Calculated properties

hexagonal GaInO₃, gap: HSE06, wavelength: 589, thickness: 500 | r²SCAN with independent particles and HSE06's gap, where absorption reaches 1 per μm (remark: by direct transitions alone, 0.26 eV above the indirect gap) | absorption onset (α = 1 μm⁻¹): 3.54 eV
K₂Ti₂O₅ (potassium dititanate) [C2/m, No. 12], gap: HSE06, wavelength: 589, thickness: 500 | r²SCAN with independent particles and HSE06's gap, where absorption reaches 1 per μm | absorption onset (α = 1 μm⁻¹): 5.10 eV
ZnSnO2 [Pbca] | r²SCAN with independent particles and HSE06's gap, where absorption reaches 1 per μm | absorption onset (α = 1 μm⁻¹): 3.20 eV
TiGaAcSrO₆ [F4̄3m, No. 216], gap: own, wavelength: 266, thickness: 500 | r²SCAN with independent particles and PBE0's gap, where absorption reaches 1 per μm (remark: by direct transitions alone, 0.09 eV above the indirect gap) | absorption onset (α = 1 μm⁻¹): 5.71 eV
Ca₁₀Sr₅Li₂Si₄S₁₈ [P3m1, No. 156] | r²SCAN+rVV10 with independent particles and HSE06's gap, where absorption reaches 1 per μm | absorption onset (α = 1 μm⁻¹): 1.80 eV
Nb₆TiTl₁₂Li₂O₂₄ [C2/m, No. 12] | r²SCAN with independent particles and HSE06's gap, where absorption reaches 1 per μm | absorption onset (α = 1 μm⁻¹): 3.51 eV
ZrBa₂TeO₆ [Fm3̄m, No. 225] | r²SCAN with independent particles and HSE06's gap, where absorption reaches 1 per μm | absorption onset (α = 1 μm⁻¹): 3.17 eV
AgNaF₄ [I4/mcm, No. 140], gap: G0W0, wavelength: 193, thickness: 500 | r²SCAN with independent particles and G0W0's gap, where absorption reaches 1 per μm (remark: by direct transitions alone, 0.29 eV above the indirect gap) | absorption onset (α = 1 μm⁻¹): 5.48 eV
TaMn₃O₈ [Cmmm, No. 65], gap: HSE06, wavelength: 193, thickness: 500 | r²SCAN with independent particles and HSE06's gap, where absorption reaches 1 per μm (remark: by direct transitions alone, 0.05 eV above the indirect gap) | absorption onset (α = 1 μm⁻¹): 1.87 eV
WAlO₄ [C2/m, No. 12] | r²SCAN with independent particles and G0W0's gap, where absorption reaches 1 per μm (remark: by direct transitions alone, 0.10 eV above the indirect gap) | absorption onset (α = 1 μm⁻¹): 2.81 eV
ScFeMgO₄ [R3m, No. 160], gap: HSE06, wavelength: 193, thickness: 500 | r²SCAN+U with independent particles and HSE06's gap, where absorption reaches 1 per μm (remark: by direct transitions alone, 0.11 eV above the indirect gap) | absorption onset (α = 1 μm⁻¹): 3.05 eV
ZnCdSi₂As₄ [I4̄, No. 82] | r²SCAN with independent particles and HSE06's gap, where absorption reaches 1 per μm | absorption onset (α = 1 μm⁻¹): 1.90 eV
Ba2CuTeO6 [C2/m] | r²SCAN+U with independent particles and r²SCAN+U's gap, where absorption reaches 1 per μm (remark: by direct transitions alone, 0.24 eV above the indirect gap) | absorption onset (α = 1 μm⁻¹): 2.09 eV
Hf2TiNb3O9N3 [P21], gap: HSE06, wavelength: 589, thickness: 500 | r²SCAN with independent particles and HSE06's gap, where absorption reaches 1 per μm | absorption onset (α = 1 μm⁻¹): 3.68 eV
ilmenite-type VCuO₃ [R3̄, No. 148] | r²SCAN+U with independent particles and r²SCAN+U's gap, where absorption reaches 1 per μm (remark: by direct transitions alone, 0.05 eV above the indirect gap) | absorption onset (α = 1 μm⁻¹): 0.78 eV
Sn₃Ga₈Te₁₇ [P4, No. 75] | an independent-particle absorption spectrum (r²SCAN+rVV10, shifted to HSE06's gap) (remark: by direct transitions alone, 0.28 eV above the indirect gap) | absorption onset (α = 1 μm⁻¹): 1.35 eV